First-principles data

Pd6CuSn2 (P42/mnm) | r2SCAN meta-GGA (remark: metallic, and in good metals electrons carry most of the heat) | bulk over shear modulus 4.02 | longitudinal sound speed 4.44 km/s | transverse sound speed 1.92 km/s | mean sound speed 2.17 km/s | Debye temperature 258 K | minimum lattice thermal conductivity 0.74 W/(m K)
Al1 Fe4 Hf3 (P4/mmm, no. 123) | r2SCAN meta-GGA | nearest neighbours (Fe–Fe) 2.40 Å | nearest neighbours (Fe–Al) 2.54 Å | nearest neighbours (Hf–Fe) 2.71 Å
CaRh2Sn (Fm-3m) | r2SCAN meta-GGA | wavelength (dip in reflectance) 630 nm | reflectance (dip in reflectance) 40 %
Al1 La2 Mg3 Pd2 (Cm, no. 8) | r2SCAN meta-GGA | states at the Fermi level per eV per atom of its element (La 5d) 0.87 | states at the Fermi level per eV per atom of its element (La 4f) 0.083 | states at the Fermi level per eV per atom of its element (Pd 4d) 0.11 | states at the Fermi level per eV per atom of its element (Al 3p) 0.53
Cl2 Cs1 F1 (P4/mmm, no. 123) | HSE06 hybrid DFT | computed least direct gap 4.15 eV | computed band gap with spin-orbit coupling 4.09 eV
Mg1 N3 Zr2 (Pnma, no. 62) | r2SCAN meta-GGA | absorption of a small sphere in water (400 to 700 nm) 20 μm²/μm³ | absorption of a small sphere in water (700 to 1350 nm) 19 μm²/μm³
Au1 Ba1 Ga1 Mg2 (I4mm, no. 107) | r2SCAN meta-GGA | nearest neighbours (Au–Ga) 2.63 Å | nearest neighbours (Mg–Au) 2.82 Å | nearest neighbours (Ba–Ga) 3.58 Å
Ge1 Na5 P3 (P21/c, no. 14) | HSE06 hybrid DFT | computed band gap 1.8 eV
Ge1 S2 Sc4 Se1 (P2/m, no. 10) | r2SCAN meta-GGA | interband ε2 (3 eV) 7.2 | interband ε2 (5 eV) 7.2
ordered Cd0.75Zn0.25O (Pmn21, no. 31) | r2SCAN meta-GGA | electron mass (along a) 0.087 m_e | electron mass (along b) 0.088 m_e | electron mass (along c) 0.11 m_e
Mg4Rh3Au (R-3m) | r2SCAN meta-GGA | absorption of a small sphere in water (400 to 700 nm) 23 μm²/μm³ | absorption of a small sphere in water (700 to 1350 nm) 5.1 μm²/μm³
BaSbI (Cmcm) | r2SCAN+rVV10 | interband ε2 (0.5 eV) 2.4 | interband ε2 (0.75 eV) 11 | interband ε2 (1 eV) 2.9 | interband ε2 (1.25 eV) 1.3 | interband ε2 (1.5 eV) 1.2 | interband ε2 (2 eV) 1.2